First-principles data

orthorhombic Mg3(AsO4)2 [No. 64] by HSE06 → total magnetic moment per atom 0.00 μB/atom
tetragonal K2HfMo2O9 [No. 84] by r2SCAN+U+rVV10 → total magnetic moment per atom 0.00 μB/atom
orthorhombic MgHg8Zn3S12 [No. 42] by r2SCAN → total magnetic moment per atom 0.00 μB/atom
lanarkite-type Pb2MoO5 by r2SCAN → total magnetic moment per atom 0.00 μB/atom